Calculated properties

With mBEEF, we obtain for PbGe2Br6 (C2/m) (remark: doubtful) a hole effective mass m$_h$* harmonically averaged over directions of 1.207 m0.
With rVV10, we obtain for a 2D sheet of MnS$_2$O$_6$F$_2$ (P$\bar{3}$) (thickness 1 layer) (remark: doubtful) a hole effective mass m$_h$* harmonically averaged over directions of 4.634 m0.
Calculations on C$_3$Sn$_3$Si$_2$ (Cm) with DFT (r2SCAN) yield a hole effective mass m$_h$* harmonically averaged over directions of 0.290 m0.
Calculations on Ca5MgS6 (C2/m) with r2SCAN+D4 yield a hole effective mass m$_h$* harmonically averaged over directions of 0.526 m0.
Calculations on Ba$_2$SrIn$_2$P$_4$ (C2/m) with DFT (r2SCAN) yield a hole effective mass m$_h$* harmonically averaged over directions of 0.734 m0.
With DFT (PBEsol), we obtain for BaRa$_2$Al$_3$Si$_3$H$_3$ (R3) a hole effective mass m$_h$* harmonically averaged over directions of 0.639 m0, a median photon energy hν for optical transitions of 2.597 eV and an excess enthalpy over a mechanical mixture of P3m1 RaAlSiH and P3m1 BaAlSiH of 2.152 meV per atom.
Calculations on Ce$_4$S$_5$O$_3$ (P$\bar{4}$3m) with mTASK yield a hole effective mass m$_h$* harmonically averaged over directions of 0.916 m0.
Calculations on RbKMg$_2$BiSb (Imm2) with WC (remark: doubtful) yield a hole effective mass m$_h$* harmonically averaged over directions of 0.460 m0.